{"formula": "ordered Sn₀.₅Ge₀.₅", "sg": "R3̄m", "case": "(112̄0) facet, 6.6 Å slab, dangling bonds saturated with H", "xc": "PBE", "nucleus-to-nucleus film thickness excluding hydrogen atoms [Å]": 4.597, "shortest distance between non-H atoms [Å]": 2.505}
{"formula": "GeSi₂", "sg": "C2/m", "case": "(100) facet, 17.7 Å slab, dangling bonds saturated with H", "xc": "PBE", "nucleus-to-nucleus film thickness excluding hydrogen atoms [Å]": 15.64, "shortest distance between non-H atoms [Å]": 2.359}
{"formula": "ordered Si₀.₅Ge₀.₅", "sg": "I4̄m2", "case": "(100) facet, 5.9 Å slab, dangling bonds saturated with H", "xc": "PBEsol", "nucleus-to-nucleus film thickness excluding hydrogen atoms [Å]": 3.914, "shortest distance between non-H atoms [Å]": 2.346}
{"formula": "SnSi₂Ge₃", "sg": "Pmn2₁", "case": "(100) facet, 4.1 Å slab, dangling bonds saturated with H", "xc": "PBE", "nucleus-to-nucleus film thickness excluding hydrogen atoms [Å]": 2.426, "shortest distance between non-H atoms [Å]": 2.353}
{"formula": "body-centered tetragonal carbon", "case": "(101) facet, 10.8 Å slab, dangling bonds saturated with H", "xc": "LDA", "nucleus-to-nucleus film thickness excluding hydrogen atoms [Å]": 9.358, "shortest distance between non-H atoms [Å]": 1.497}
{"formula": "Ge (germanium)", "sg": "P4₃2₁2", "case": "(001) facet, 8.8 Å slab, dangling bonds saturated with H", "xc": "PBEsol", "nucleus-to-nucleus film thickness excluding hydrogen atoms [Å]": 7.245, "shortest distance between non-H atoms [Å]": 2.421}
{"formula": "Sn (elemental tin)", "sg": "P6₃/mmc", "case": "(0001) facet, 15.4 Å slab, dangling bonds saturated with H", "xc": "PBE", "nucleus-to-nucleus film thickness excluding hydrogen atoms [Å]": 12.34, "shortest distance between non-H atoms [Å]": 2.860}
{"formula": "ordered Sn₀.₅Ge₀.₂₅Si₀.₂₅", "sg": "C2/m", "case": "(110) facet, 18.3 Å slab, dangling bonds saturated with H", "xc": "PBE", "nucleus-to-nucleus film thickness excluding hydrogen atoms [Å]": 16.87, "shortest distance between non-H atoms [Å]": 2.397}